Calculated properties

Formula; Space group; Case; Functional; Remark; Result
diamond cubic Si; Fd-3m; S on Si's site next to a vacancy of Si, net spin 0 μB at charge 0 and 1 μB at charge -1; HISS; "the spin is unsure; a lower electronic state was found; other motions may carry the capture; the carrier changes its orbital on the way; such barriers missed their lab check, and real ones can be far lower"; activation barrier for capture of a hole at charge -1, Marcus model 1.05 eV
m-HfO₂; -; substitutional arsenic impurity at the hafnium site, spin magnetic moments of 1 and 0 μB in charge states 0 and -1, respectively; r2SCAN; "one charge is never the lowest (negative U); the host also self-traps holes; such barriers missed their lab check, and real ones can be far lower"; activation barrier for capture of a hole at charge -1, Marcus model 0.02 eV
β-Ga2O3; C2/m; As on O's site, on the O site with 4 Ga neighbours at a mean 2.01 Å, net spin 0 μB at charge +3 and 1 μB at charge +2, in a metastable form at charge +2; DD-r2SCAN; "it has rearranged away from the named sites; one charge is never the lowest (negative U); the carrier changes its orbital on the way; the host also self-traps holes; from an extrapolated curve; such barriers missed their lab check, and real ones can be far lower"; activation barrier for capture of a hole at charge +2, Marcus model 0.58 eV
zinc-blende SiGe; F-43m; vacancy of Si, an ordered alloy, net spin 2 μB at charge 0 and 3 μB at charge -1, in a metastable form at charge 0; DD-r2SCAN; "the spin is unsure; such barriers missed their lab check, and real ones can be far lower"; "E_b (Marcus), electron capture, q = 0 1.31 eV; activation barrier for capture of a hole at charge -1, Marcus model 0.16 eV"
alpha-Al₂O₃; -; substitutional sulfur impurity at the oxygen site, spin magnetic moments of 1 and 0 μB in charge states +1 and 0, respectively; r2SCAN; "one charge is never the lowest (negative U); such barriers missed their lab check, and real ones can be far lower"; activation barrier for capture of a hole at charge 0, Marcus model 0.00 eV
ordered Hf₀.₅Zr₀.₅O₂; Pc; substitutional platinum impurity at the hafnium site, spin magnetic moments of 1 and 0 μB in charge states -3 and -4, respectively; DD-r2SCAN; "it has rearranged away from the named sites; one charge is never the lowest (negative U); one vibration describes it poorly; the host also self-traps holes; such barriers missed their lab check, and real ones can be far lower"; activation barrier for capture of a hole at charge -4, Marcus model 1.04 eV
GaN; -; substitutional boron impurity at the gallium site neighboring a gallium monovacancy, overall spin moment 3 μB when the defect charge is 0, 2 μB when it is -1, metastable arrangement when it is -1; HSE06; "the spin is unsure; other motions may carry the capture; the carrier moves to other atoms on the way, and a lower barrier may exist; such barriers missed their lab check, and real ones can be far lower"; E_b (Marcus), electron capture, q = 0 0.84 eV
AlN; -; substitutional tin impurity at the aluminum site, spin magnetic moments of 0 and 1 μB in charge states +1 and 0, respectively; HSE06; "one charge is never the lowest (negative U); such barriers missed their lab check, and real ones can be far lower"; E_b (Marcus), electron capture, q = +1 0.00 eV
β-Si3N4; P63/m; interstitial Fe, net spin 3 μB at charge -1 and 2 μB at charge -2, in a metastable form at charge -1; HISS; "a lower electronic state was found; the carrier changes its orbital on the way; one vibration describes it poorly; such barriers missed their lab check, and real ones can be far lower"; E_b (Marcus), electron capture, q = -1 0.00 eV
zinc-blende GaAs; F-43m; Si on Ga's site next to a vacancy of As, net spin 1 μB at charge +1 and 0 μB at charge 0; HISS; "one charge is never the lowest (negative U); such barriers missed their lab check, and real ones can be far lower"; "E_b (Marcus), electron capture, q = +1 0.49 eV; activation barrier for capture of a hole at charge 0, Marcus model 0.02 eV"
InGaZnO₄; P2/m; zinc monovacancy, ordered cations, spin moment of 1 μB in the -1 charge state and 0 μB in the -2 charge state; r2SCAN; "one charge is never the lowest (negative U); from an extrapolated curve; such barriers missed their lab check, and real ones can be far lower"; "E_b (Marcus), electron capture, q = -1 0.53 eV; classical hole capture barrier at charge -2 from the configuration coordinate diagram 0.02 eV; activation barrier for capture of a hole at charge -2, Marcus model 0.01 eV"
Ge; -; hydrogen interstitial defect, overall spin moment 1 μB when the defect charge is 0, 0 μB when it is -1, metastable arrangement when it is 0; HISS; "one charge is never the lowest (negative U); such barriers missed their lab check, and real ones can be far lower"; "E_b (Marcus), electron capture, q = 0 0.56 eV; activation barrier for capture of a hole at charge -1, Marcus model 0.00 eV"
bixbyite In2O3; Ia-3; Mo on In's site, on the In site with 6 O neighbours at a mean 2.19 Å, net spin 1 μB at charge +2 and 2 μB at charge +1, in a metastable form at charge +2; DD-r2SCAN; such barriers missed their lab check, and real ones can be far lower; E_b (Marcus), electron capture, q = +2 0.00 eV